Computed values

Task: estimate the r2SCAN, of the electrons alone, at long wavelengths result for double perovskite YBa2SbO6.
Answer: refractive index (RI) 1.990 and birefringence 0.000

Q: What does r2SCAN, of the electrons alone, at long wavelengths give for SnCaF6 in Fm-3m?
A: The refractive index (RI) is 1.355 and the birefringence is 0.000.

As measured, K2GeF6 (P-3m1) has a refractive index of 1.383 (single crystal, at 589 nm, in the basal plane).
Q: What does r2SCAN, of the electrons alone, at long wavelengths give for trigonal K2GeF6?
A: The refractive index (RI) is 1.424 and the birefringence is 0.012.

Q: What does r2SCAN, of the electrons alone, at long wavelengths give for double perovskite Ba2YBiO6 in Fm-3m?
A: The refractive index (RI) is 2.080 and the birefringence is 0.000.